When hafnium substituting for tantalum (HfTa) in TaCu3Zn2 (P4/mmm) (1 out of 4) is calculated with r²SCAN+SOC, the electronic density of states near the Fermi level (within about 0.4 eV) is 0.425 states/eV per atom.
When Lu4Co2Sn5 (C2/m) is calculated with SCAN+rVV10, the electronic density of states near the Fermi level (within about 0.4 eV) is 0.553 states/eV per atom.
We ran r²SCAN+SOC on ZnPb3Se4 (Pm-3m) and found that its formation enthalpy is -0.44 eV atom⁻¹.
When a 2D slab of magnesium telluride (R-3m) (2 ML) is calculated with PBEsol+D3(BJ), the ionization energy is 5.89 eV.
When Hf substituting for Ti in TiV3 (Fm-3m) (1 in 8) is calculated with DFT-HSE06, the electronic density of states near the Fermi level (within about 0.4 eV) is 1.284 states/eV per atom.
When WTiSiC3(11-20) surface (P3m1) (9.5 Å slab) is calculated with r²SCAN+SOC, the E_vac − E_F is 4.11 eV.
We ran DFT-PBEsol on phosphorus substituting for sulfur (PS) in La2SeS (P4/mmm) (1 out of 8) and found that its electronic density of states near the Fermi level (within about 0.4 eV) is 0.564 states/eV per atom.
When La3In2 (Immm) is calculated with DFT-PBEsol, the lattice constant a is 5.259 Å, the length of lattice vector b is 7.369 Å, the cell parameter along the c axis is 7.868 Å, the mass per unit volume is 7.040 g/cm3, the ⟨d_NN⟩ is 3.078 Å and the mean La–neighbor distance (9 nearest neighbors) is 3.425 Å.
When the (100) surface of Sc2CuGa2 (P4/mbm) (9.7 Å film) is calculated with DFT-HSE06, the computed band gap is 0.00 eV.
When Y4AgZn (P4/mmm) is calculated with DFT-r2SCAN, the volume is 27.0 Å³/atom.
When RbLiZnSe2 (I-4m2) is calculated with DFT-HSE06, the volume is 24.8 Å³/atom.
We ran DFT-r2SCAN on Ti2Ni(110) surface (I4/mmm) (12.6 Å slab) and found that its electronic density of states near the Fermi level (within about 0.2 eV) is 0.905 states/eV per atom.
We ran MACE-MPA-0 (machine-learned potential) on Ba2Sr4Te5S (P-1) and found that its v_t (polycrystal) is 2.142 km s⁻¹ and its elastic Debye temperature θ_D is 209.7 K.
We ran MACE-MPA-0 (machine-learned potential) on silicon substituting for phosphorus (SiP) (site 1 of 2) in Y5P4Sb (R-3m) (1 out of 12) and found that its substitutional energy is 2.31 eV.
When ZrTi3Co4Ge4 (Cm) is calculated with DFT-PBEsol, the volume is 14.0 Å³/atom.
We ran OFR2 on Cd substituting for Ga in ScZnGaO4 (Imma) (1 in 4) and found that its computed largest gap near E_F is 1.993 eV and its computed highest occupied to lowest unoccupied eigenvalue gap is 0.000 eV.
When oxygen substituting for fluorine (OF) in scheelite-type lithium scandium tetrafluoride (1 out of 16) is calculated with DFT-PBEsol, the net magnetic moment of the simulation cell (spin only) is 1 μB and the largest single-site spin moment (m_max) is 0.778 μB.
When a neutral gold monovacancy (VAu) (4-fold site) in AuTeSe (P2/c) (24 atoms/cell) is calculated with DFT (LDA), the electronic density of states near the Fermi level (within about 0.4 eV) is 0.459 states/eV per atom.
We ran DFT-r2SCAN on Ti2Pd3Ag (P4/mmm) and found that its electronic density of states near the Fermi level (within about 0.4 eV) is 0.927 states/eV per atom.
We ran DFT-r2SCAN on LaPtPdIn(11-20) surface (R3m) (9.2 Å slab) and found that its specific surface energy is 1.12 J m-2.
We ran DFT-HSE06 on HgSbTeI(010) surface (Cm) (6.4 Å slab) and found that its computed band gap is 1.50 eV.
When neutral ruthenium on the aluminum site (RuAl) (site 3 of 6) in WRuCu2Al6 (Amm2) (30 atoms/cell) is calculated with optB88-vdW, the electronic density of states near the Fermi level (within about 0.4 eV) is 0.419 states/eV per atom.
When Sc6Pd2GaSn3 (I4mm) is calculated with DFT-HSE06, the formation enthalpy is -0.74 eV atom⁻¹.
When yttrium substituting for niobium (YNb) in B-niobia (C2/c) (1 out of 8) is calculated with DFT-PBEsol, the substitutional energy is 3.04 eV.
We ran DD-RSH-CAM on lanthanum substituting for vanadium (La_V) in scheelite-type lutetium vanadate (25% La substitution) and found that its computed highest occupied to lowest unoccupied eigenvalue gap is 3.928 eV, its net magnetic moment of the simulation cell (spin only) is 2 μB and its largest single-site spin moment (m_max) is 0.824 μB.
We ran OFR2 on ZrTaRu (I4mm) and found that its electronic density of states near the Fermi level (within about 0.2 eV) is 0.397 states/eV per atom and its mean carrier speed at the Fermi energy is 5.633 10⁵ m/s.
We ran DFT-r2SCAN on cesium substituting for potassium (CsK) in FrK2As (Fm-3m) (1 out of 16) and found that its substitutional energy is 0.17 eV.
We ran r²SCAN+rVV10 on the (100) surface of NaMg2AlS4 (I-42m) (6.0 Å film) and found that its specific surface energy is 0.84 J m-2.
When germanium substituting for silicon (GeSi) in Co2PdSi2 (P4/mbm) (1 out of 12) is calculated with r²SCAN+SOC, the electronic density of states near the Fermi level (within about 0.4 eV) is 0.519 states/eV per atom.
We ran DFT-HSE06 on Hf substituting for Zr in Zr6PtPd (Pm-3) (1 in 24) and found that its electronic density of states near the Fermi level (within about 0.4 eV) is 0.807 states/eV per atom.
When CaPd4Ge2(001) surface (P42/mnm) (5.8 Å slab) is calculated with r²SCAN-L, the electronic density of states near the Fermi level (within about 0.2 eV) is 0.396 states/eV per atom.
When a neutral Al-on-Ga antisite in Ti2Rh2Ni2GaAl (P-4m2) (32-atom cell, from the pure elements) is calculated with DFT-HSE06 (remark: doubtful: it includes the strain energy of another functional's geometry), the ΔE_f is -0.44 eV.